Simulation summary

Task: estimate the GGA-PBEsol result for CuAu-I-type GaSb0.5As0.5 (+1.12% shear strain between [110] and [001]).
Answer: energy relative to the unstrained cell 0.410 meV/atom and shear stress 0.466 GPa

Task: estimate the GGA-PBE result for hexagonal Laves phase Fe2Nb (no spin).
Answer: volume 12.7 Å³/atom

Task: estimate the GFN1-xTB (tight binding) result for SnGe9 (R3m).
Answer: elastic constant C33 119.7 GPa, elastic constant C44 27.84 GPa, Poisson's ratio (Hill average) 0.311, Vickers hardness (empirical estimate) 4.392 GPa, longitudinal speed of sound in a polycrystal 4.555 km/s and transverse speed of sound in a polycrystal 2.385 km/s

Task: estimate the PBE+D3(BJ) result for ordered SnS0.75Se1.25 (Cm, No. 8) (+1% biaxial strain in the (100) plane) (remark: doubtful).
Answer: hole mass (harmonic mean over directions) 0.766 m_e

Q: What does GGA-PBE give for ZrAl2PbO6 (P4/mmm, No. 123) (at 16 GPa)?
A: The volume is 9.7 Å³/atom.

Q: What does MACE-MPA-0+D3(BJ) (machine-learned potential) give for ScInO3 (R-3c, No. 167)?
A: The elastic constant C44 is 62.72 GPa, the Poisson's ratio (Hill average) is 0.349, the longitudinal speed of sound in a polycrystal is 6.103 km/s, the transverse speed of sound in a polycrystal is 2.940 km/s and the elastic Debye temperature is 424.4 K.

Q: What does PET-OMat-S+D3(BJ) (machine-learned potential) give for In4B3P7 (Cm, No. 8)?
A: The shear modulus (Hill average) is 50.33 GPa, the Young's modulus (Hill average) is 127.4 GPa, the Poisson's ratio (Hill average) is 0.266, the longitudinal speed of sound in a polycrystal is 5.875 km/s, the transverse speed of sound in a polycrystal is 3.317 km/s and the elastic Debye temperature is 416.3 K.

Task: estimate the SevenNet-l3i5 (machine-learned potential) result for OsSbS (P21/c) (+3% uniaxial strain along [100]).
Answer: energy relative to the unstrained cell 5.757 meV/atom and uniaxial stress, positive in tension 3.246 GPa

Task: estimate the GGA-PBEsol result for ordered Hg0.25Zn0.75S (P3m1, No. 156) (+1.5% biaxial strain in the (0001) plane, other dimensions held).
Answer: hole mass (harmonic mean over directions) 0.340 m_e

Task: estimate the r²SCAN result for L12 FeNi3 (Pm-3m) (+0.5% uniaxial strain along [001]).
Answer: net magnetic moment 1.32 μB/atom
Measurements on unstrained FeNi3 (Cu3Au type, Pm-3m) find a saturation moment per atom of 1.2 μB (0 K, ordered state).

Task: estimate the HSE06@PBE result for Al4Te2SeS (P3m1, No. 156) (on the lattice of Ga4Te2SeS).
Answer: theoretical band gap 1.34 eV

Task: estimate the B3LYP result for hexagonal BN (+2.4% uniaxial strain along [11-20], other dimensions held).
Answer: theoretical band gap 5.07 eV
Experiment gives unstrained BN (hexagonal, P63/mmc) a band gap of 6.4 eV (approximate).

Q: What does r²SCAN give for BiInNi2 (P4mm, No. 99) (at 16 GPa)?
A: The density of states within about 0.2 eV of the Fermi level is 0.362 states/eV per atom and the mean Fermi velocity is 6.046 10⁵ m/s.

Task: estimate the HSE06@PBE result for ordered ZnS0.75Se0.25 (P3m1, No. 156) (+0.5% biaxial strain in the (11-20) plane).
Answer: theoretical band gap 2.67 eV

Q: What does GGA-PBEsol give for antiperovskite PbCa3O (at 1 GPa)?
A: The lowest optical phonon at the zone centre (negative if imaginary) is 93.69 cm⁻¹.

Q: What does GGA-PBE give for ordered In0.25Al0.75Sb (Amm2, No. 38) (+1% uniaxial strain along [001])?
A: The longest distance from Sb to its first shell of neighbours is 2.833 Å and the mean transverse strain is -0.316 %.